DFT results

DFT (PBEsol) gives the neutral Se_Sb defect in NaSbSeTe (R3m) (relative to the pure elements, supercell of 28 atoms) a defect formation energy of 1.70 eV.
SevenNet-l3i5 (machine-learned potential) predicts that the neutral v_Ga defect (next to 2 As and 2 P) in ordered Ga0.4Al0.6P0.6As0.4 (Cm) (relative to the pure elements, supercell of 30 atoms) has a defect formation energy of 2.74 eV.
PET-OMAD-S (machine-learned potential) gives a neutral Au vacancy (next to 2 Ag, 6 Au and 3 In) in Au3AgIn (P3m1) (30-atom cell, from the pure elements) a defect formation energy of 0.78 eV.
DFT (PBEsol) gives the neutral Zr_Ti defect in Ba3O9Ti2Zr (Amm2) (relative to the pure elements, supercell of 30 atoms) a defect formation energy of -0.72 eV.
PBE+D3(BJ) gives the neutral v_N defect (site 1 of 2) in beta-N4Sn3 (Sn-rich environment, 28 atoms per supercell) (remark: doubtful: it includes the strain energy of another functional's geometry) a defect formation energy of 1.47 eV.
DFT (PBE) gives the neutral v_N defect (site 2 of 2) in CNNb2 (P-3m1) (relative to the pure elements, supercell of 48 atoms) (remark: doubtful: it includes the strain energy of another functional's geometry) a defect formation energy of 2.74 eV.
r2SCAN meta-GGA gives a neutral B vacancy (site 2 of 2) in FeNiB2 (I-4m2) (32-atom cell, from the pure elements) (remark: doubtful: it includes the strain energy of another functional's geometry) a defect formation energy of 0.47 eV.
AM05 predicts that the neutral Al_Ta defect in Al12NbTa2Ti (Pmmm) (relative to the pure elements, supercell of 32 atoms) (remark: doubtful: it includes the strain energy of another functional's geometry) has a defect formation energy of 2.14 eV.
DFT (PBEsol) gives the neutral v_Se defect (next to 3 Ti) in ordered Hf0.5Ti0.5Se2 (P-3m1) (relative to the pure elements, supercell of 24 atoms) (remark: doubtful: it includes the strain energy of another functional's geometry) a defect formation energy of 2.46 eV.
DFT (PBE) gives the neutral Va_V defect in hexagonal B2V (B-rich environment, 24 atoms per supercell) a defect formation energy of 0.32 eV.
DFT (PBE) gives the neutral v_S defect (site 2 of 2) in ordered PbS0.8Se0.2 (C2/m) (relative to the pure elements, supercell of 30 atoms) (remark: doubtful: it includes the strain energy of another functional's geometry) a defect formation energy of 1.87 eV.
SevenNet-l3i5 (machine-learned potential) gives the neutral v_C defect (next to 4 Si) in C3GeSi3Sn (P3m1) (relative to the pure elements, supercell of 32 atoms) a defect formation energy of -0.23 eV.
DFT (PBEsol) gives the neutral v_Cr defect in Cr2MgO4 (I41/amd) (relative to the pure elements, supercell of 28 atoms) a defect formation energy of 4.02 eV.
SCAN predicts that the neutral Al_Li defect in AlH4Li (I41/a) (relative to the pure elements, supercell of 60 atoms) (remark: doubtful: it includes the strain energy of another functional's geometry) has a defect formation energy of 3.65 eV.
r2SCAN+rVV10 gives the neutral v_Ti defect (site 2 of 2) in MoN5Ti4 (C2/m) (relative to the pure elements, supercell of 30 atoms) (remark: doubtful: it includes the strain energy of another functional's geometry) a defect formation energy of 2.84 eV.
PBE+D3(BJ) predicts that the neutral Al_In defect (site 1 of 4) in Al2In4PSb5 (P3m1) (relative to the pure elements, supercell of 36 atoms) (remark: doubtful: it includes the strain energy of another functional's geometry) has a defect formation energy of -0.41 eV.
DFT (PBE) predicts that the neutral v_Si defect (next to 4 Ge, 1 Mo, 1 Si and 4 W) in Ge2MoSi4W2 (Imm2) (relative to the pure elements, supercell of 27 atoms) has a defect formation energy of 2.07 eV.
DFT (PBE) gives the neutral Ni_Si defect (10-fold site) in NiPdSi4 (R-3m) (relative to the pure elements, supercell of 24 atoms) (remark: doubtful: it includes the strain energy of another functional's geometry) a defect formation energy of -0.77 eV.
r2SCAN+rVV10 gives the neutral v_O defect (3-fold site) in O2Ti (Pnma) (O-rich environment, 24 atoms per supercell) (remark: doubtful: it includes the strain energy of another functional's geometry) a defect formation energy of 5.65 eV.
r2SCAN+rVV10 gives the neutral v_Ga defect (next to 3 As and 1 Sb) in Al3As5Ga3Sb (P3m1) (relative to the pure elements, supercell of 48 atoms) (remark: doubtful: it includes the strain energy of another functional's geometry) a defect formation energy of 3.01 eV.
DFT (PBEsol) predicts that the neutral v_I defect in ClCsITl (P4mm) (relative to the pure elements, supercell of 32 atoms) has a defect formation energy of 2.97 eV.
rev-vdW-DF2 predicts that the neutral v_Se defect in GeSb2SeTe3 (R3m) (relative to the pure elements, supercell of 28 atoms) has a defect formation energy of 1.55 eV.
DFT (PBEsol) predicts that the neutral B_i defect in Ge2W (I4/mmm) (W-rich environment, 27 atoms per supercell) has a defect formation energy of 3.50 eV.
DFT (PBEsol) gives the neutral Se_S defect in PdPtS2Se2 (P21/c) (relative to the pure elements, supercell of 24 atoms) (remark: doubtful: it includes the strain energy of another functional's geometry) a defect formation energy of 0.07 eV.